First-principles data

formula, symmetry, system, method, remark, result
Ta7HgTeSe, P4/nmm, -, r²SCAN+rVV10, -, mean surface energy of the equilibrium shape 0.66 J/m²; share of the equilibrium shape on its main form of face 74 %; flatness of the equilibrium shape 5.66; elongation of the equilibrium shape 1; sphericity of the equilibrium shape 0.58; formation energy of a 5 nm particle -0.064 eV per atom
ZnUO4 (zinc monouranate), "Cmmm, no. 65", -, r2SCAN meta-GGA, -, mean surface energy of the equilibrium shape 0.72 J/m²; share of the equilibrium shape on its main form of face 29 %; flatness of the equilibrium shape 1.14; elongation of the equilibrium shape 1.33; sphericity of the equilibrium shape 0.90; formation energy of a 5 nm particle -2.635 eV per atom
As10Cs3Ga13, "R-3, no. 148", -, r²SCAN+rVV10, -, mean surface energy of the equilibrium shape 0.69 J/m²; share of the equilibrium shape on its main form of face 29 %; flatness of the equilibrium shape 1.01; formation energy of a 5 nm particle -0.280 eV per atom
BaTi3Bi5, P6/mmm, -, r²SCAN+rVV10, -, mean surface energy of the equilibrium shape 0.52 J/m²; share of the equilibrium shape on its main form of face 55 %; flatness of the equilibrium shape 2.36; elongation of the equilibrium shape 1; sphericity of the equilibrium shape 0.82; formation energy of a 5 nm particle -0.335 eV per atom
Mo2N10Ta7Tl, "P-6m2, no. 187", -, r²SCAN+rVV10, with most of the surface rearranged, mean surface energy of the equilibrium shape 0.30 J/m²; share of the equilibrium shape on its main form of face 93 %; flatness of the equilibrium shape 24.73; elongation of the equilibrium shape 1; sphericity of the equilibrium shape 0.26
Hf2KN5Zr2, "R-3m, no. 166", -, r²SCAN+rVV10, -, mean surface energy of the equilibrium shape 1.22 J/m²; share of the equilibrium shape on its main form of face 55 %; flatness of the equilibrium shape 2.2; elongation of the equilibrium shape 1; sphericity of the equilibrium shape 0.76; formation energy of a 5 nm particle -1.649 eV per atom
La7Na2, "P-3m1, no. 164", face: (0 0 1), r²SCAN+rVV10, -, mean surface energy of the equilibrium shape 0.44 J/m²; share of the equilibrium shape on its main form of face 59 %; flatness of the equilibrium shape 3.12; elongation of the equilibrium shape 1; sphericity of the equilibrium shape 0.73; formation energy of a 5 nm particle 0.184 eV per atom
CuIn5S8, F-43m, -, r²SCAN+rVV10, -, mean surface energy of the equilibrium shape 0.51 J/m²; share of the equilibrium shape on its main form of face 77 %; flatness of the equilibrium shape 1; elongation of the equilibrium shape 1; sphericity of the equilibrium shape 0.88; formation energy of a 5 nm particle -0.653 eV per atom
GeNb6O16, "C2/c, no. 15", -, r2SCAN meta-GGA, -, mean surface energy of the equilibrium shape 0.58 J/m²; share of the equilibrium shape on its main form of face 49 %; flatness of the equilibrium shape 2.1; elongation of the equilibrium shape 1.01; sphericity of the equilibrium shape 0.82; formation energy of a 5 nm particle -2.681 eV per atom
Ca3N2, C2/m, -, r2SCAN meta-GGA, -, mean surface energy of the equilibrium shape 0.77 J/m²; share of the equilibrium shape on its main form of face 33 %; flatness of the equilibrium shape 1.53; elongation of the equilibrium shape 1.06; sphericity of the equilibrium shape 0.88; formation energy of a 5 nm particle -0.802 eV per atom
Cs2HgSiTe4, "P-1, no. 2", -, r²SCAN+rVV10, -, mean surface energy of the equilibrium shape 0.20 J/m²; share of the equilibrium shape on its main form of face 34 %; flatness of the equilibrium shape 1.25; elongation of the equilibrium shape 1.89; sphericity of the equilibrium shape 0.83; formation energy of a 5 nm particle -0.601 eV per atom
WMoO6, P2/m, -, r²SCAN+U, -, mean surface energy of the equilibrium shape 0.55 J/m²; share of the equilibrium shape on its main form of face 43 %; flatness of the equilibrium shape 1.17; elongation of the equilibrium shape 1.62; sphericity of the equilibrium shape 0.81; formation energy of a 5 nm particle -1.962 eV per atom
B2O6SnV, "R-3, no. 148", -, r2SCAN meta-GGA, -, mean surface energy of the equilibrium shape 0.47 J/m²; share of the equilibrium shape on its main form of face 57 %; flatness of the equilibrium shape 2.44; elongation of the equilibrium shape 1; formation energy of a 5 nm particle -2.288 eV per atom
defect chalcopyrite mercury indium selenide, -, -, r²SCAN+rVV10, -, mean surface energy of the equilibrium shape 0.54 J/m²; share of the equilibrium shape on its main form of face 52 %; flatness of the equilibrium shape 1; elongation of the equilibrium shape 1.12; sphericity of the equilibrium shape 0.94; formation energy of a 5 nm particle -0.451 eV per atom
gadolinium titanate pyrochlore, -, -, r2SCAN meta-GGA, -, mean surface energy of the equilibrium shape 1.05 J/m²; flatness of the equilibrium shape 1; elongation of the equilibrium shape 1; sphericity of the equilibrium shape 0.91; formation energy of a 5 nm particle -3.486 eV per atom
HfO3Tl2, "Pnma, no. 62", -, r2SCAN meta-GGA, with most of the surface rearranged, mean surface energy of the equilibrium shape 0.27 J/m²; share of the equilibrium shape on its main form of face 75 %; flatness of the equilibrium shape 1.3; elongation of the equilibrium shape 1.94; sphericity of the equilibrium shape 0.79; formation energy of a 5 nm particle -2.126 eV per atom
La3Y2Hf5N10, C2/m, -, r2SCAN meta-GGA, -, mean surface energy of the equilibrium shape 1.15 J/m²; share of the equilibrium shape on its main form of face 65 %; flatness of the equilibrium shape 1.07; elongation of the equilibrium shape 1.04; sphericity of the equilibrium shape 0.80; formation energy of a 5 nm particle -1.691 eV per atom
GeS, P213, -, r²SCAN+rVV10, -, mean surface energy of the equilibrium shape 0.43 J/m²; flatness of the equilibrium shape 1; elongation of the equilibrium shape 1; sphericity of the equilibrium shape 0.92; formation energy of a 5 nm particle -0.154 eV per atom
Sb2Tm6Zn, "P-62m, no. 189", face: (0 0 1), r2SCAN meta-GGA, -, mean surface energy of the equilibrium shape 1.07 J/m²; share of the equilibrium shape on its main form of face 39 %; flatness of the equilibrium shape 1; elongation of the equilibrium shape 1.1; sphericity of the equilibrium shape 0.97; formation energy of a 5 nm particle -0.481 eV per atom
Cs2SiTe3, "C2/m, no. 12", -, r²SCAN+rVV10, -, mean surface energy of the equilibrium shape 0.20 J/m²; share of the equilibrium shape on its main form of face 42 %; flatness of the equilibrium shape 1.14; elongation of the equilibrium shape 1.21; sphericity of the equilibrium shape 0.90; formation energy of a 5 nm particle -0.773 eV per atom
FeKMn2O6, "C2/m, no. 12", -, r²SCAN+U, -, mean surface energy of the equilibrium shape 0.67 J/m²; share of the equilibrium shape on its main form of face 45 %; flatness of the equilibrium shape 2.21; elongation of the equilibrium shape 1.01; sphericity of the equilibrium shape 0.81; formation energy of a 5 nm particle -1.802 eV per atom
BaBiO3, P-1, -, r2SCAN meta-GGA, -, mean surface energy of the equilibrium shape 0.56 J/m²; share of the equilibrium shape on its main form of face 22 %; flatness of the equilibrium shape 1.28; elongation of the equilibrium shape 1.14; sphericity of the equilibrium shape 0.90; formation energy of a 5 nm particle -1.844 eV per atom
Ba4Mo3O10, "I4/mmm, no. 139", -, r2SCAN meta-GGA, -, mean surface energy of the equilibrium shape 0.85 J/m²; share of the equilibrium shape on its main form of face 53 %; flatness of the equilibrium shape 2.16; elongation of the equilibrium shape 1; sphericity of the equilibrium shape 0.81; formation energy of a 5 nm particle -2.559 eV per atom
B7AsO12, P-1, -, r2SCAN meta-GGA, with most of the surface rearranged, mean surface energy of the equilibrium shape 0.22 J/m²; share of the equilibrium shape on its main form of face 36 %; flatness of the equilibrium shape 1.14; elongation of the equilibrium shape 1.7; sphericity of the equilibrium shape 0.76; formation energy of a 5 nm particle -2.330 eV per atom